Calculated properties

r2SCAN+U shifted to the HSE06 gap gives NiV2O10P2 (space group P2_1/c) a static index of refraction (electronic only) of 1.91, an optical dielectric constant of 3.63, a refractive index at a wavelength of 589 nm of 1.95, a long-wavelength refractive-index anisotropy of 0.223, a birefringence at 589 nm of 0.252 and an Abbe value of 27. r2SCAN+rVV10 shifted to the HSE06 gap gives AuFrBr2Cl (space group I4/mmm) a static index of refraction (electronic only) of 3.18, an optical dielectric constant of 10.1, a long-wavelength refractive-index anisotropy of 1.645, a birefringence at 589 nm of 0.789, an optical absorption edge at 1 μm⁻¹ (direct transitions only) of 0.88 eV and a calculated absorption onset relative to the band gap of 0.03 eV. r2SCAN+rVV10 shifted to the HSE06 gap predicts that Bi10Ca2O17 (space group Cm) has a static index of refraction (electronic only) of 2.28, an optical dielectric constant of 5.21, a refractive index at a wavelength of 589 nm of 2.40, a long-wavelength refractive-index anisotropy of 0.101, a birefringence at 589 nm of 0.138 and an Abbe value of 13. r2SCAN+U shifted to the HSE06 gap gives Cr4Li3O8 (space group R-3m) a static index of refraction (electronic only) of 2.22, an optical dielectric constant of 4.91, a refractive index at a wavelength of 589 nm of 3.02, a long-wavelength refractive-index anisotropy of 0.421, a birefringence at 589 nm of 1.757 and an optical absorption edge at 1 μm⁻¹ (direct transitions only) of 2.05 eV. r2SCAN shifted to the HSE06 gap + SOC gives 6R-PbI2 (space group R-3m) a static index of refraction (electronic only) of 2.55, an optical dielectric constant of 6.52, a refractive index at a wavelength of 589 nm of 2.96, a long-wavelength refractive-index anisotropy of 0.086, a birefringence at 589 nm of 0.259 and an optical absorption edge at 1 μm⁻¹ (direct transitions only) of 2.12 eV. In the lab, PbI2 (P-3m1) shows a refractive index of 2.7 and an electronic permittivity of 6.1 (in the basal plane, infrared reflectivity). r2SCAN+rVV10 shifted to the HSE06 gap gives C13H20O5 (space group P2_1) a static index of refraction (electronic only) of 1.59, an optical dielectric constant of 2.53, a refractive index at a wavelength of 589 nm of 1.60, a long-wavelength refractive-index anisotropy of 0.051, a birefringence at 589 nm of 0.054 and an Abbe value of 71. r2SCAN+rVV10 shifted to the HSE06 gap predicts that C6H8Cl2O4Pb2 (space group P2_1/c) has a static index of refraction (electronic only) of 1.93, an optical dielectric constant of 3.71, a refractive index at a wavelength of 589 nm of 1.97, a long-wavelength refractive-index anisotropy of 0.152, a birefringence at 589 nm of 0.169 and an Abbe value of 28. r2SCAN shifted to the HSE06 gap gives YLaO3 (space group Ibca) a static index of refraction (electronic only) of 1.92, an optical dielectric constant of 3.70, a refractive index at a wavelength of 589 nm of 1.96, a long-wavelength refractive-index anisotropy of 0.009, a birefringence at 589 nm of 0.011 and an Abbe value of 39. r2SCAN shifted to the HSE06 gap gives LiAg2Bi3S6 (space group C2/m) a static index of refraction (electronic only) of 3.51, an optical dielectric constant of 12.3, a refractive index at a wavelength of 589 nm of 4.44, a long-wavelength refractive-index anisotropy of 0.201, a birefringence at 589 nm of 0.617 and an optical absorption edge at 1 μm⁻¹ (direct transitions only) of 1.88 eV. r2SCAN+rVV10 shifted to the HSE06 gap predicts that CuC6O6S2F4·6H2O (space group P-1) has a static index of refraction (electronic only) of 1.57, an optical dielectric constant of 2.46, a refractive index at a wavelength of 589 nm of 1.58, a long-wavelength refractive-index anisotropy of 0.168, a birefringence at 589 nm of 0.180 and an Abbe value of 54. r2SCAN+rVV10 shifted to the HSE06 gap predicts that Ga2TlCsBr8 (space group R-3) has a static index of refraction (electronic only) of 1.85, an optical dielectric constant of 3.43, a refractive index at a wavelength of 589 nm of 1.90, a long-wavelength refractive-index anisotropy of 0.010, a birefringence at 589 nm of 0.012 and an Abbe value of 26. r2SCAN+rVV10 shifted to the HSE06 gap predicts that Li4I3Br (space group Pmn21) has a static index of refraction (electronic only) of 1.78, an optical dielectric constant of 3.18, a refractive index at a wavelength of 589 nm of 1.82, a long-wavelength refractive-index anisotropy of 0.007, a birefringence at 589 nm of 0.009 and an Abbe value of 30.